compound  symmetry  functional  result
Ca3Ag2Sn3  Cmcm  DFT (r2SCAN)  g(EF) 0.38 per eV per atom
BaBiF6  P42/mcm  DFT (r2SCAN)  average Bader charge of Ba 1.77 e; average Bader charge of Bi 2.58 e; average Bader charge of F -0.73 e
orthorhombic Al10Si2O19  Cmc2_1, #36  DFT (r2SCAN)  energy separation between the two highest valence bands 0.09 eV
Na2WF7  C2/c  r²SCAN+U  magnitude of the spin contribution to the tungsten magnetic moment in the presence of SOC 0.46 μ_B
KN5  Pnma  r²SCAN shifted to the HSE06 gap  absorption threshold for vertical transitions at α = 1 μm⁻¹ 7.53 eV; calculated optical absorption onset relative to Eg 0.03 eV; absorption threshold for vertical transitions at α = 10 μm⁻¹ 7.73 eV; direct optical absorption coefficient α at λ = 589 nm 0.00 per μm; theoretical maximum power conversion efficiency of a 0.5 μm thick solar cell from direct absorption 0.0 %
orthorhombic Sn4Cu4La3  Immm, #71  DFT (r2SCAN)  interband ε2 at 3 eV 15; interband ε2 at 5 eV 10
monoclinic Ti4Y3LaO12  Pm, #6  r²SCAN+U  shear modulus G 71.2 GPa; elastic modulus (E) 189 GPa; Poisson's ratio 0.33; volumetric mass density 5.51 g/cc; bulk modulus B 184 GPa; Ranganathan–Ostoja-Starzewski anisotropy index 0.23
rhombohedral ZrEuAs2  R-3m, #166  DFT (r2SCAN)  occupation n_4p per As atom 3.8; occupied As 4p band center relative to the Fermi level -2.67 eV
tetragonal MnLa2BaS5  I4/mcm, #140  DFT (r2SCAN)  La quadrupolar coupling magnitude 19.3 MHz; maximum lanthanum nuclear quadrupole resonance (NQR) frequency 4.12 MHz; Vzz at the Mn nucleus -3.51 ×10²¹ V/m²; EFG asymmetry parameter η at the Mn site 0.00; Mn quadrupolar coupling magnitude 28.0 MHz; maximum manganese nuclear quadrupole resonance (NQR) frequency 8.41 MHz
Pr3Cu4Sn4  Immm  DFT (r2SCAN)  single-crystal elastic constant C44 43.2 GPa; single-crystal elastic constant C55 54.6 GPa; single-crystal elastic constant C66 64.0 GPa
SrBiCuSe3  P21/m  r²SCAN shifted to the HSE06 gap + spin-orbit coupling  principal refractive index at 589 nm (16° from a) 3.50; refractive index for 589 nm light polarised parallel to the b-axis 3.71; n (λ = 589 nm, E at 28° to c) 3.77
hexagonal SnIn2Ni3  P6/mmm, #191  DFT (r2SCAN)  maximum ρλ over the transport axes 17.7 ×10⁻¹⁶ Ω m²
AcPd2Al3  P6/mmm  DFT (r2SCAN)  interband ε2 at 3 eV 9.8; interband ε2 at 5 eV 7.5
AgFeCr2O8  P-3m1  hybrid DFT (HSE06)  calculated electronic band gap 2.20 eV
orthorhombic RuV5  Cmmm, #65  DFT (r2SCAN)  single-crystal elastic constant C11 296 GPa; single-crystal elastic constant C12 214 GPa; single-crystal elastic constant C13 154 GPa; single-crystal elastic constant C22 304 GPa; single-crystal elastic constant C23 155 GPa; single-crystal elastic constant C33 363 GPa
ErAlGe  Cmcm  DFT (r2SCAN)  maximum ρλ over the transport axes 28.8 ×10⁻¹⁶ Ω m²